First-principles data

Within anisotropic Eliashberg theory in r2SCAN, Sc4RhAl3 [Im-3m] (spin-orbit: if heavy) is found to have a r2SCAN superconducting critical temperature from the anisotropic Eliashberg equations with any spin–orbit coupling (SOC) correction applied of 0.0 K. Within anisotropic Eliashberg theory in r2SCAN, La3MgN [Pm-3m] is found to have a r2SCAN superconducting critical temperature from the anisotropic Eliashberg equations with any spin–orbit coupling (SOC) correction applied of 1.9 K. Within anisotropic Eliashberg theory in r2SCAN, LiYCu2Ge2 [P-3m1] is found to have a r2SCAN superconducting critical temperature from the anisotropic Eliashberg equations with any spin–orbit coupling (SOC) correction applied of 0.3 K. Within anisotropic Eliashberg theory in r2SCAN, MnP-type MoAs [Pnma] is found to have a r2SCAN superconducting critical temperature from the anisotropic Eliashberg equations with any spin–orbit coupling (SOC) correction applied of 1.5 K. Within anisotropic Eliashberg theory in r2SCAN, Zr3ZnN [Cmcm] is found to have a r2SCAN superconducting critical temperature from the anisotropic Eliashberg equations with any spin–orbit coupling (SOC) correction applied of 1.8 K. NiZnAl4 [P4/mcc] (spin-orbit: if heavy) was studied in anisotropic Eliashberg theory in r2SCAN, where its r2SCAN superconducting critical temperature from the anisotropic Eliashberg equations with any spin–orbit coupling (SOC) correction applied equals 0.9 K. Within anisotropic Eliashberg theory in r2SCAN, LaMgAg [P-62m] (spin-orbit: if heavy) is found to have a r2SCAN superconducting critical temperature from the anisotropic Eliashberg equations with any spin–orbit coupling (SOC) correction applied of 2.2 K. Within anisotropic Eliashberg theory in r2SCAN, Nb2Ge [I4/mcm] (spin-orbit: if heavy) is found to have a r2SCAN superconducting critical temperature from the anisotropic Eliashberg equations with any spin–orbit coupling (SOC) correction applied of 6.5 K. Within anisotropic Eliashberg theory in r2SCAN, TbPdCu4 [F-43m] is found to have a r2SCAN superconducting critical temperature from the anisotropic Eliashberg equations with any spin–orbit coupling (SOC) correction applied of 0.2 K. Within anisotropic Eliashberg theory in r2SCAN, Sc4SiSe3 [I4/mmm] is found to have a r2SCAN superconducting critical temperature from the anisotropic Eliashberg equations with any spin–orbit coupling (SOC) correction applied of 0.0 K. Within anisotropic Eliashberg theory in r2SCAN, Ca3RhGa3 [Imm2] (spin-orbit: if heavy) is found to have a r2SCAN superconducting critical temperature from the anisotropic Eliashberg equations with any spin–orbit coupling (SOC) correction applied of 0.6 K. Cu3SiSe4 [I-42m] was studied in anisotropic Eliashberg theory in r2SCAN, where its r2SCAN superconducting critical temperature from the anisotropic Eliashberg equations with any spin–orbit coupling (SOC) correction applied equals 0.0 K.